First-principles data

BaPtSi3 [I4mm], -1.5% uniaxial strain along [001], other dimensions held | PW91 | density of states within about 0.2 eV of the Fermi level 0.341 states/eV per atom